Computed values

## barium monoxide (BaO) (space group P63mc), with the lattice vectors of PbO
HSE06 hybrid DFT results
calculated bandgap energy: 3.34 eV
measured: unstrained BaO (Fm-3m): band gap = 4.2 eV (single crystal)